Formula; Case; Method; Remark; Result
molybdenum replacing one titanium atom 4.2 Å below the silicon-terminated (021) face of C49-TiSi2; a < c < b setting; BEEF-vdW on rescaled rev-vdW-DF2 geometries; "the same calculation in rev-vdW-DF2 missed its lab check on pure metals; the real surface would probably be partly covered by its own adatoms"; "Mo_Ti defect formation energy with chemical potentials from solid Mo and solid Ti 0.86 eV; solute segregation energy (zero at the corresponding site 4.5 Å deep, negative where this site is more stable) -0.09 eV"
W_Ru in Ru(10-11) (site depth 0.3 Å); -; RPBE on rescaled rev-vdW-DF2 geometries; the same calculation in rev-vdW-DF2 missed its lab check on pure metals; "W_Ru defect formation energy with chemical potentials from solid W and solid Ru 0.09 eV; solute segregation energy (zero at the corresponding site 4.4 Å deep, negative where this site is more stable) 0.34 eV"
As substituting for one Ti atom at a depth of 3.8 Å in Si/Ti-terminated Ti5Si3(0001); -; BEEF-vdW on rescaled rev-vdW-DF2 geometries; the same calculation in rev-vdW-DF2 missed its lab check on pure metals; E_form(As_Ti) with respect to AsH3(g) − 3/2 H2(g) and solid Ti 1.68 eV
one Nb atom replacing one Si atom 5.1 Å under the Si-terminated (011) face of PtSi; axis convention b < a < c; rev-vdW-DF2; this method missed its lab check on pure metals; Nb_Si defect formation energy with chemical potentials from solid Nb and solid Si 1.88 eV
Si-terminated NbSi2(10-12) with one Nb atom 3.3 Å below the surface replaced by Pd; -; rev-vdW-DF2; this method missed its lab check on pure metals; "Pd_Nb defect formation energy with chemical potentials from solid Pd and solid Nb 1.35 eV; solute segregation energy (zero at the corresponding site 4.1 Å deep, negative where this site is more stable) -0.38 eV"
Mo substituting for one Si atom at a depth of 1.6 Å in Ni/Si-terminated NiSi(010); axis convention b < a < c; rev-vdW-DF2; "this method missed its lab check on pure metals; a host atom moved far off its site; metastable, as a structure with a displaced host atom lies lower"; "Mo_Si defect formation energy with chemical potentials from solid Mo and solid Si 1.76 eV; solute segregation energy (zero at the corresponding site 5.0 Å deep, negative where this site is more stable) -1.18 eV"
tetragonal WSi2(112) slab with one atom of its terminating Si plane replaced by Pd; -; r2SCAN+rVV10 on rescaled rev-vdW-DF2 geometries; "the same calculation in rev-vdW-DF2 missed its lab check on pure metals; metastable, as the impurity lies lower away from the site"; "Pd_Si defect formation energy with chemical potentials from solid Pd and solid Si 0.26 eV; solute segregation energy (zero at the corresponding site 4.4 Å deep, negative where this site is more stable) -1.94 eV"
Ag substituted for a single top-layer atom at the (111) face of ferromagnetic Ni; -; rev-vdW-DF2; this method missed its lab check on pure metals; "E_f(Ag_Ni) vs. solid Ag and FM bulk Ni 0.09 eV; solute segregation energy (zero at the corresponding site 4.0 Å deep, negative where this site is more stable) -1.08 eV"